First-principles data

Q: What does LAK on r2SCAN geometries give for an O atom (neighbours Ga at 1.88 Å (which has 4 O), Ga at 1.91 Å (4 O), Ga at 1.92 Å (4 O); 2.91 Å from the defect) at an O vacancy (charge +1; the missing O was bonded to 1 Ga and 2 Zn; nearest metals Ga at 1.6 Å, Zn at 1.6 Å, Zn at 2.5 Å, Ga at 3.3 Å and Ga at 3.3 Å) in amorphous Ga-Zn mixed oxide with a molar Ga-to-Zn ratio of 1:1 (remark: not checked against measurements; a learned potential made the glass; this form is never the stable one in HSE06)?
A: The isotropic ¹⁷O hyperfine coupling is -92.0 MHz, the principal ¹⁷O hyperfine value (smallest in size) is -80.0 MHz, the principal ¹⁷O hyperfine value (middle in size) is -81.0 MHz and the principal ¹⁷O hyperfine value (largest in size) is -116 MHz.

Task: estimate the HSE06 on r2SCAN geometries result for an O atom (neighbours Ga at 1.87 Å (which has 3 O), Zn at 2.00 Å (4 O), Zn at 2.04 Å (4 O), Zn at 2.36 Å (4 O); 2.7 Å from the defect) at an O vacancy holding one H (charge 0; as H on metal; the missing O was bonded to 1 Ga and 2 Zn; nearest metals Zn at 1.8 Å, Zn at 2.1 Å, Zn at 2.7 Å, Zn at 2.8 Å and Ga at 2.8 Å) in amorphous Ga-Zn mixed oxide with a molar Ga-to-Zn ratio of 1:5 (remark: not checked against measurements; a learned potential made the glass; the structure isn't a minimum in HSE06; this form is never the stable one in HSE06).
Answer: isotropic ¹⁷O hyperfine coupling -85.0 MHz, principal ¹⁷O hyperfine value (smallest in size) -62.0 MHz, principal ¹⁷O hyperfine value (middle in size) -63.0 MHz and principal ¹⁷O hyperfine value (largest in size) -131 MHz

Q: What does LAK on r2SCAN geometries give for an O atom (neighbours Zn at 1.98 Å (which has 4 O), In at 2.18 Å (5 O), In at 2.23 Å (6 O), In at 2.29 Å (5 O); 2.73 Å from the defect) at an O vacancy holding one H (charge 0; as H on metal; the missing O was bonded to 2 In, 1 Ga and 1 Zn; nearest metals In at 2.0 Å, In at 2.0 Å, In at 2.6 Å, In at 3.3 Å and Ga at 3.5 Å) in In-Ga-Zn oxide (amorphous, 5:1:3 metal atomic ratio) (remark: not checked against measurements; a learned potential made the glass; the structure isn't a minimum in HSE06; it may ionize in a larger cell; this form is never the stable one in HSE06)?
A: The isotropic ¹⁷O hyperfine coupling is -102 MHz, the principal ¹⁷O hyperfine value (smallest in size) is -93.0 MHz, the principal ¹⁷O hyperfine value (middle in size) is -93.0 MHz and the principal ¹⁷O hyperfine value (largest in size) is -122 MHz.

Q: What does DFT (r2SCAN) give for an O atom (neighbours Ga at 1.81 Å (which has 3 O), Ga at 1.98 Å (6 O), In at 2.02 Å (6 O); 3.26 Å from the defect) at an O vacancy (charge +1; the missing O was bonded to 2 In and 1 Ga; nearest metals Ga at 1.9 Å, In at 2.1 Å, In at 2.7 Å, Ga at 3.5 Å and Ga at 3.5 Å) in amorphous In-Ga mixed oxide with a molar In-to-Ga ratio of 1:2 (remark: not checked against measurements; a learned potential made the glass; this form is never the stable one in HSE06)?
A: The isotropic ¹⁷O hyperfine coupling is -23.7 MHz, the principal ¹⁷O hyperfine value (smallest in size) is -11.5 MHz, the principal ¹⁷O hyperfine value (middle in size) is -12.0 MHz and the principal ¹⁷O hyperfine value (largest in size) is -47.4 MHz.

Q: What does HSE06 on r2SCAN geometries give for an O atom (neighbours Ga at 1.86 Å (which has 3 O), Zn at 1.96 Å (4 O), In at 2.17 Å (6 O); 3.42 Å from the defect) at an O vacancy holding one H (charge 0; as H on metal; the missing O was bonded to 2 In and 1 Ga; nearest metals Zn at 1.7 Å, Ga at 1.9 Å, In at 2.4 Å, In at 2.5 Å and In at 3.8 Å) in In-Ga-Zn oxide (amorphous, 1:2:1 metal atomic ratio) (remark: not checked against measurements; a learned potential made the glass; it may ionize in a larger cell; this form is never the stable one in HSE06)?
A: The isotropic ¹⁷O hyperfine coupling is -77.0 MHz, the principal ¹⁷O hyperfine value (smallest in size) is -66.0 MHz, the principal ¹⁷O hyperfine value (middle in size) is -66.0 MHz and the principal ¹⁷O hyperfine value (largest in size) is -99.0 MHz.

Task: estimate the DFT (r2SCAN) result for an O atom (neighbours Ga at 1.83 Å (which has 4 O), Ga at 1.90 Å (5 O), Ga at 1.98 Å (6 O); 2.98 Å from the defect) at an O vacancy holding two H (charge +1; as H2; the missing O was bonded to 3 Ga; nearest metals Ga at 2.2 Å, Ga at 2.2 Å, Ga at 2.5 Å, In at 3.5 Å and Ga at 3.7 Å) in amorphous In-Ga mixed oxide with a molar In-to-Ga ratio of 1:5 (remark: not checked against measurements; a learned potential made the glass; it may ionize in a larger cell; this form is never the stable one in HSE06).
Answer: isotropic ¹⁷O hyperfine coupling -51.2 MHz, principal ¹⁷O hyperfine value (smallest in size) -45.5 MHz, principal ¹⁷O hyperfine value (middle in size) -45.6 MHz and principal ¹⁷O hyperfine value (largest in size) -62.6 MHz

Q: What does DFT (r2SCAN) give for an O atom (neighbours Ga at 1.82 Å (which has 3 O), In at 2.07 Å (5 O), Zn at 2.11 Å (4 O); 4.0 Å from the defect) at an O vacancy holding one H (charge 0; as H on metal; the missing O was bonded to 2 Ga and 2 Zn; nearest metals Zn at 1.4 Å, Ga at 1.9 Å, Ga at 2.3 Å, Zn at 2.6 Å and Zn at 3.0 Å) in In-Ga-Zn oxide (amorphous, 1:1:4 metal atomic ratio) (remark: not checked against measurements; a learned potential made the glass; this form is never the stable one in HSE06)?
A: The isotropic ¹⁷O hyperfine coupling is -42.5 MHz, the principal ¹⁷O hyperfine value (smallest in size) is -19.3 MHz, the principal ¹⁷O hyperfine value (middle in size) is -19.9 MHz and the principal ¹⁷O hyperfine value (largest in size) is -88.3 MHz.

Q: What does DFT (r2SCAN) give for an O atom (neighbours Ga at 1.85 Å (which has 4 O), Ga at 1.86 Å (3 O), In at 2.22 Å (5 O); 3.1 Å from the defect) at an O vacancy (charge +1; the missing O was bonded to 2 In and 1 Ga; nearest metals Ga at 1.8 Å, In at 2.4 Å, In at 3.0 Å, Zn at 3.1 Å and In at 3.4 Å) in reduced-density amorphous InGaZnO₄ (ρ = 5.53 g cm⁻³) (remark: not checked against measurements; a learned potential made the glass; it may ionize in a larger cell; this form is never the stable one in HSE06)?
A: The isotropic ¹⁷O hyperfine coupling is -78.1 MHz, the principal ¹⁷O hyperfine value (smallest in size) is -71.7 MHz, the principal ¹⁷O hyperfine value (middle in size) is -72.0 MHz and the principal ¹⁷O hyperfine value (largest in size) is -90.6 MHz.

Q: What does LAK on r2SCAN geometries give for an O atom (neighbours Zn at 1.95 Å (which has 3 O), Zn at 2.15 Å (4 O), In at 2.18 Å (6 O), Zn at 2.20 Å (4 O); 2.6 Å from the defect) at an O vacancy holding one H (charge 0; as H on metal; the missing O was bonded to 2 In and 2 Zn; nearest metals Zn at 1.9 Å, Zn at 2.1 Å, In at 2.1 Å, In at 2.3 Å and In at 3.7 Å) in In-Ga-Zn oxide (amorphous, 5:1:6 metal atomic ratio) (remark: not checked against measurements; a learned potential made the glass; this form is never the stable one in HSE06)?
A: The isotropic ¹⁷O hyperfine coupling is -28.8 MHz, the principal ¹⁷O hyperfine value (smallest in size) is -17.1 MHz, the principal ¹⁷O hyperfine value (middle in size) is -17.2 MHz and the principal ¹⁷O hyperfine value (largest in size) is -52.1 MHz.

Task: estimate the DFT (r2SCAN) result for an O atom (neighbours Zn at 1.98 Å (which has 4 O), In at 2.08 Å (5 O), In at 2.14 Å (6 O); 3.71 Å from the defect) at an O vacancy holding one H (charge 0; as H on metal; the missing O was bonded to 3 Ga; nearest metals Ga at 1.8 Å, Ga at 2.0 Å, Ga at 2.3 Å, In at 2.9 Å and Zn at 3.1 Å) in In-Ga-Zn oxide (amorphous, 1:4:1 metal atomic ratio) (remark: not checked against measurements; a learned potential made the glass; the structure isn't a minimum in HSE06; this form is never the stable one in HSE06).
Answer: isotropic ¹⁷O hyperfine coupling -61.3 MHz, principal ¹⁷O hyperfine value (smallest in size) -46.6 MHz, principal ¹⁷O hyperfine value (middle in size) -46.7 MHz and principal ¹⁷O hyperfine value (largest in size) -90.7 MHz

Task: estimate the DFT (r2SCAN) result for an O atom (neighbours Ga at 1.85 Å (which has 3 O), Ga at 1.97 Å (6 O), Zn at 2.02 Å (4 O), Zn at 2.12 Å (4 O); 3.33 Å from the defect) at an O vacancy holding one H (charge 0; as H on metal; the missing O was bonded to 2 Ga and 1 Zn; nearest metals Zn at 1.9 Å, Ga at 2.0 Å, Ga at 2.0 Å, Zn at 2.5 Å and Ga at 3.3 Å) in amorphous Ga-Zn mixed oxide with a molar Ga-to-Zn ratio of 1:2 (remark: not checked against measurements; a learned potential made the glass; it may ionize in a larger cell; this form is never the stable one in HSE06).
Answer: isotropic ¹⁷O hyperfine coupling -46.1 MHz, principal ¹⁷O hyperfine value (smallest in size) -36.7 MHz, principal ¹⁷O hyperfine value (middle in size) -37.0 MHz and principal ¹⁷O hyperfine value (largest in size) -64.7 MHz

Task: estimate the HSE06 on r2SCAN geometries result for an O atom (neighbours Zn at 1.98 Å (which has 4 O), Zn at 2.07 Å (5 O), Zn at 2.08 Å (4 O), In at 2.22 Å (5 O); H at 2.21 Å; 2.21 Å from the defect) at interstitial H (charge 0; as H on metal; nearest metals Zn at 1.7 Å, Zn at 2.0 Å, Zn at 2.2 Å, Zn at 2.7 Å and Zn at 2.8 Å) in amorphous In-Zn mixed oxide with a molar In-to-Zn ratio of 1:3 (remark: a learned potential made the glass; the structure isn't a minimum in HSE06; this form is never the stable one in HSE06).
Answer: isotropic ¹⁷O hyperfine coupling -61.0 MHz, principal ¹⁷O hyperfine value (smallest in size) -31.0 MHz, principal ¹⁷O hyperfine value (middle in size) -31.0 MHz and principal ¹⁷O hyperfine value (largest in size) -120 MHz

Q: What does DFT (r2SCAN) give for an O atom (neighbours Ga at 1.81 Å (which has 4 O), Zn at 1.91 Å (4 O), Zn at 1.96 Å (5 O); 5.08 Å from the defect) at interstitial H (charge 0; as H on metal; nearest metals Zn at 1.7 Å, Zn at 1.8 Å, Zn at 2.1 Å, Ga at 3.3 Å and Ga at 3.5 Å) in amorphous Ga-Zn oxide (Ga:Zn = 2:1) (remark: a learned potential made the glass; this form is never the stable one in HSE06)?
A: The isotropic ¹⁷O hyperfine coupling is -21.9 MHz, the principal ¹⁷O hyperfine value (smallest in size) is -8.6 MHz, the principal ¹⁷O hyperfine value (middle in size) is -8.9 MHz and the principal ¹⁷O hyperfine value (largest in size) is -48.3 MHz.

Q: What does DFT (r2SCAN) give for an O atom (neighbours Zn at 1.94 Å (which has 4 O), Zn at 2.00 Å (4 O), Zn at 2.16 Å (5 O), In at 2.18 Å (6 O); H at 2.21 Å; 2.21 Å from the defect) with the most spin in its sphere at interstitial H (charge 0; as H on metal; nearest metals Zn at 1.7 Å, In at 2.7 Å, In at 2.7 Å, In at 2.8 Å and In at 3.0 Å) in In-Ga-Zn oxide (amorphous, 4:1:1 metal atomic ratio) (remark: a learned potential made the glass; this form is never the stable one in HSE06)?
A: The isotropic ¹⁷O hyperfine coupling is -51.0 MHz, the principal ¹⁷O hyperfine value (smallest in size) is -7.0 MHz, the principal ¹⁷O hyperfine value (middle in size) is -7.0 MHz and the principal ¹⁷O hyperfine value (largest in size) is -139 MHz.

Q: What does LAK on r2SCAN geometries give for an O atom (neighbours Zn at 1.96 Å (which has 4 O), In at 2.19 Å (5 O), In at 2.20 Å (6 O), In at 2.23 Å (6 O); 2.37 Å from the defect) at interstitial H (charge 0; as H on metal; nearest metals Zn at 1.7 Å, In at 2.5 Å, Ga at 2.6 Å, In at 2.7 Å and In at 2.7 Å) in amorphous In-Ga-Zn oxide (In:Ga:Zn = 2:1:1) (remark: a learned potential made the glass; this form is never the stable one in HSE06)?
A: The isotropic ¹⁷O hyperfine coupling is -43.0 MHz, the principal ¹⁷O hyperfine value (smallest in size) is -13.0 MHz, the principal ¹⁷O hyperfine value (middle in size) is -13.0 MHz and the principal ¹⁷O hyperfine value (largest in size) is -103 MHz.

Q: What does HSE06 on r2SCAN geometries give for an O atom (neighbours Ga at 1.82 Å (which has 3 O), Ga at 2.10 Å (5 O), In at 2.30 Å (5 O), In at 2.35 Å (6 O); 3.01 Å from the defect) at an O vacancy (charge +1; the missing O was bonded to 1 In and 2 Ga; nearest metals Ga at 1.8 Å, In at 2.1 Å, Ga at 2.6 Å, Ga at 3.4 Å and Ga at 3.7 Å) in In-Ga-Zn oxide (amorphous, 2:3:1 metal atomic ratio) (remark: not checked against measurements; a learned potential made the glass; this form is never the stable one in HSE06)?
A: The isotropic ¹⁷O hyperfine coupling is -39.1 MHz, the principal ¹⁷O hyperfine value (smallest in size) is -28.8 MHz, the principal ¹⁷O hyperfine value (middle in size) is -29.0 MHz and the principal ¹⁷O hyperfine value (largest in size) is -59.6 MHz.